Simulation summary

a ZrCu2Zn(210) slab [Fm-3m] was studied in DFT (r2SCAN), where its WF equals 3.78 eV.
Sr3SiO5 [I4/mcm] was studied in r²SCAN, without spin-orbit coupling, over all directions, where its electron effective mass equals 0.47 m_e.
full-Heusler Ni2MnGe was studied in DFT (r2SCAN), where its site magnetic moment (max.) equals 3.68 Bohr magnetons, its net magnetization equals 1.06 T, its absolute spin polarisation at the Fermi level equals 21 % and its energy gain of the FM state over the most stable alternative spin configuration equals 83 meV per magnetic atom.
FeCo3Al2 [P4/mmm] was studied in DFT (r2SCAN), where its ρ equals 6.95 g/cc, its decomposition energy (negative if stable) equals 22 meV/atom, its cohesive energy equals 4.76 eV per atom and its Fermi-level density of states equals 0.22 per eV per atom.
Within the study of adsorption in HSE06 (starting from r²SCAN's structures), the (10-10) surface of NiCuSb2 [P-3m1] is found to have a hybrid-DFT (HSE06) adsorption energy for *N of 2.35 eV.
The (211) surface of Nb3Sb [Pm-3n] was studied in the study of adsorption in HSE06+D4 (starting from r²SCAN's structures), where its H adsorption energy (HSE06+D4) equals -1.35 eV, its S adsorption energy (HSE06+D4) equals -4.10 eV and its ΔE_H* − ΔE_S* at the HSE06-D4 level equals 2.75 eV.
Sc2S5O13 [P-1] was studied in r²SCAN+rVV10, where its magnetization M equals 0.00 μ_B/atom.
Within r²SCAN+rVV10, CdZn4Se5 [I-4] is found to have a ρ of 5.43 g/cc, a decomposition energy (negative if stable) of 5 meV/atom and a cohesive energy of 2.96 eV per atom.
Zr3C2H [P-3m1] was studied in DFT (r2SCAN) (remark: the magnetic order is undecided), where its site magnetic moment (max.) equals 0.09 Bohr magnetons, its net magnetization equals 0.09 T and its absolute spin polarisation at the Fermi level equals 50 %.
BaAg2PbS3 [P21/c] was studied in G0W0 from r²SCAN (with r²SCAN's spin-orbit coupling added), where its calculated Eg^dir (G0W0+SOC) equals 2.44 eV and its calculated G₀W₀+SOC gap difference Eg(direct) − Eg(fundamental) equals 0.21 eV.
an In2GeTe(211) slab [I-42d] was studied in DFT (r2SCAN), where its surface energy σ equals 0.50 J m-2.
an Y3ThSb4(010) slab [Cmmm] was studied in r²SCAN+rVV10, where its surface energy σ equals 0.78 J m-2.
Within DFT (r2SCAN), double perovskite Ba2LuNbO6 is found to have a K0 of 154 GPa.
Within r²SCAN+rVV10, a KSnAs(0001) slab [P63mc] (remark: may be polar) is found to have a surface energy σ of 0.51 J m-2.
Within DFT (LDA), Ni3Pt4Ga [I4/mmm] (remark: the magnetic order is undecided) is found to have a magnetization M of 0.23 μ_B/atom.
Within r²SCAN+rVV10, a La5AuTe4(001) slab [I4/m] is found to have a WF of 2.98 eV.